First-principles data

Formula  Functional  Result
Mo on S's site beside a vacancy of S in the same plane in free-standing monolayer 2H-MoS2  dielectric-dependent range-separated hybrid r²SCAN  most stable charge state for EF at midgap 0.00 e; highest thermodynamically stable charge state 1 e; lower end of the range of stable charges -1 e
Cl on S's site beside a vacancy of S across the layer in free-standing monolayer 2H-WS2  rev-vdW-DF2  most stable charge state for EF at midgap 0.00 e
substrate-free 1L 2H-WSe2 with one In adatom  rev-vdW-DF2  most stable charge state for EF at midgap 1 e